First-principles data

crystal & space group & system & method & remark & substitution energy E_sub [eV] \\
\hline
Co3 V1 & Pm-3m & substitutional Zn on the vanadium site, substituted fraction x = 1/8 & r2SCAN & - & 1.42 \\
Pt4 W1 & C2/m & substitutional Zn on the Pt site, substituted fraction x = 1/24 & mBEEF & doubtful: it includes the strain energy of another functional's geometry & -0.61 \\